Computed values

ScBi2SbTe6, Ga incorporated on the Bi sublattice (site 2 of 2) in a sheet, substitution level 1/4 by DFT-PBE (remark: doubtful) => E_vac − E_VBM 5.0 eV
CoRuCu2Al8 [I4/mmm, No. 139] by PW91 => D(E) averaged from about 0.4 eV below to about 0.4 eV above EF 0.508 states/eV per atom
W2B [I4/mcm, No. 140] by DFT (LDA) => D(E) averaged from about 0.4 eV below to about 0.4 eV above EF 0.547 states/eV per atom
AlB2-type VB2, neutral interstitial N atom, B-rich environment, 24 atoms per supercell by DFT-PBE => formation energy 5.0 eV
KSbS2 [C2/c] by DFT-PBE => volume 31 Å³ per atom
Pt, neutral interstitial H atom, 27-atom host supercell, chemical potentials taken from the elemental phases by DFT-r2SCAN => formation energy 0.7 eV
Ba2AgSi3 [Fddd, No. 70], In incorporated on the Si sublattice (site 2 of 2), substitution level 1/12 by PET-OMat-S (machine-learned potential) => ΔE_sub 0.5 eV
Li4SO3 [P3m1, No. 156] by MACE-MPA-0 (machine-learned potential) => highest zone-center phonon frequency of the computed cell 740.0 cm-1
fluorite CaF2, (111) facet, d_slab = 15.6 Å by DFT-r2SCAN (remark: doubtful: it includes the strain energy of another functional's geometry) => γ_surf 0.5 J/m^2 [measured: surface energy = 0.45 J/m² ((111) face, 298 K)]
Mn3Sn, (0001)-oriented film, approximately 8 Å thick, with Ni on the outermost Mn sites by DFT-r2SCAN => D(E) averaged from about 0.2 eV below to about 0.2 eV above EF 0.539 states/eV per atom, degree of spin polarisation around EF -2.91 %, maximum site-projected spin moment 3.190 Bohr magnetons
ordered Ta0.5Nb0.5C [R-3m, No. 166], (010) facet, d_slab = 9.4 Å by DFT-r2SCAN => work function Φ 3.8 eV
Ti2CN [R-3m, No. 166], O incorporated on the C sublattice, 25% O doping by DFT-PBEsol => D(E) averaged from about 0.4 eV below to about 0.4 eV above EF 0.350 states/eV per atom